Simulation summary

CaLuO2Cl (space group P2/m)
functional: r²SCAN+U
density: 5.60 g cm⁻³
formation energy with respect to competing phases: 42 meV atom⁻¹

Cs3SeS2 (space group P2/m)
functional: r²SCAN+rVV10
density: 4.30 g cm⁻³
formation energy with respect to competing phases: 8 meV atom⁻¹
cohesive energy per atom: 3.02 eV atom⁻¹

LiFe3O6 (space group P-31m)
functional: r²SCAN+U
density: 3.93 g cm⁻³
formation energy with respect to competing phases: 169 meV atom⁻¹

PbCuF6 (space group P-1)
functional: DFT-r2SCAN
density: 5.79 g cm⁻³
formation energy with respect to competing phases: -21 meV atom⁻¹
cohesive energy per atom: 3.49 eV atom⁻¹

TlNiMn2O6 (space group Immm)
functional: DFT-r2SCAN
density: 7.65 g cm⁻³
formation energy with respect to competing phases: 155 meV atom⁻¹
cohesive energy per atom: 4.51 eV atom⁻¹
density of states at the Fermi energy: 0.14 per eV per atom

PdPtGe (space group P4/nmm)
functional: DFT-r2SCAN
density: 13.03 g cm⁻³
formation energy with respect to competing phases: 36 meV atom⁻¹
cohesive energy per atom: 5.02 eV atom⁻¹
density of states at the Fermi energy: 0.16 per eV per atom

CrHS2 (space group I41md)
functional: DFT-PBE
density: 2.96 g cm⁻³
formation energy with respect to competing phases: 56 meV atom⁻¹
cohesive energy per atom: 3.59 eV atom⁻¹

IrSeI (space group Pnma), no spin
functional: optB86b-vdW
density: 8.80 g cm⁻³